Simulation summary

At the r2SCAN+rVV10 level, Im-3m Nb(110) on Ia-3 Lu2O3(110) shows a shortest nearest-neighbor distance across the interface of 2.05 Å and an interface dipole barrier of 2.87 eV.
According to r2SCAN+rVV10, a film of bcc Na(100) on tetragonal Sr3Ti2O7(001) has a shortest nearest-neighbor distance across the interface of 2.30 Å and an interface dipole barrier of 1.03 eV.
At the r2SCAN+rVV10 level, a film of α-W(111) on cubic FeS2(100) (remark: this method failed a lab check: work of separation) shows a work of separation W_sep of 2.80 J/m2.
At the r2SCAN+rVV10 with HSE06 band edges level, the NaCl-type NdSb(100)/cubic InP(110) contact (remark: this method failed a lab check: a barrier's change between two metals on one substrate; 4f levels left out) shows a Schottky barrier to the conduction band of 0.284 eV and a Schottky barrier to the valence band of 1.10 eV.
According to r2SCAN+rVV10 with HSE06 band edges, hexagonal ZnO(10-10) with an orthorhombic CaSc2O4(100) overlayer has a valence-band edge of CaSc2O4 above that of ZnO of 0.0201 eV and a conduction-band edge of CaSc2O4 above that of ZnO of 2.69 eV.
At the r2SCAN+rVV10 level, bilayer As2S3 (group 2) shows an ideal work of separation of 0.257 J/m2, an interlayer sliding stiffness of 8.76 GPa/nm and an interlayer gap measured between outermost atom centers of 2.41 Å.
At the a dielectric-dependent hybrid with spin–orbit coupling level, a KNbO3/LaSc0.75Al0.25O3 heterostructure, coherently strained to (001)-oriented KTaO3 shows a valence-band edge of KNbO3 above that of LaSc0.75Al0.25O3 of 0.101 eV, a calculated energy gap of KNbO3 of 2.90 eV and a calculated energy gap of LaSc0.75Al0.25O3 of 6.28 eV.
At the r2SCAN+rVV10 level, a film of monoclinic BiSe2(10-1) on trigonal CaZn2P2(0001) shows a work of separation W_sep of 0.652 J/m2, a shortest nearest-neighbor distance across the interface of 2.47 Å and an interface dipole barrier of -0.124 eV.
At the r2SCAN+rVV10 level, a film of tetragonal Sr2Nb5O9(001) on tetragonal SrO2(001) (remark: this method failed a lab check: work of separation) shows a work of separation W_sep of 3.46 J/m2.
At the r2SCAN+rVV10 with HSE06 band edges level, Fm-3m SrSe(100) on Cmce Ba2PdF6(100) shows a valence-band edge of SrSe above that of Ba2PdF6 of 2.46 eV and a conduction-band edge of SrSe above that of Ba2PdF6 of 1.38 eV.
At the r2SCAN+rVV10 level, Bi(0001) on top of rock salt-structured BaO(001) (remark: this method failed a lab check: a work of adhesion's change between two substrates) shows a work of separation W_sep of 0.410 J/m2, an adhesion work (no more than twice the surface energy of the metal) of 0.414 J/m2 and a contact angle θ of 70.8 °.
At the r2SCAN+rVV10 level, Pt(001) on top of GeO2(100) (rutile type) (remark: this method failed a lab check: a work of adhesion's change between two substrates) shows a work of separation W_sep of 0.600 J/m2, an adhesion work (no more than twice the surface energy of the metal) of 0.596 J/m2 and a contact angle θ of 140 °.
According to r2SCAN+rVV10 with HSE06 band edges, the cubic YPt3(110)/sulvanite-type Cu3TaTe4(110) contact, lattice match 2 (remark: this method failed a lab check: a barrier's change between two metals on one substrate) has a Schottky barrier to the conduction band of 0.727 eV and a Schottky barrier to the valence band of 0.905 eV.
At the an estimate of the branch point (r2SCAN+rVV10) level, InAlSe3 (space group No. 169) shows an EBP − E_VBM of 1.25 eV.
At the r2SCAN+rVV10 level, a film of tetragonal Zr5Te4(110) on tetragonal TaP(101) shows a work of separation W_sep of 1.55 J/m2, a shortest nearest-neighbor distance across the interface of 2.62 Å and a contact potential difference (CPD) of -1.12 eV.
At the r2SCAN+rVV10 with HSE06 band edges level, a RuO2(110) contact to single-layer HfS2 (remark: this method failed a lab check: a barrier's change between two contacts, against spectra) shows a Schottky barrier to the conduction band of 0.636 eV and a Schottky barrier to the valence band of 1.42 eV.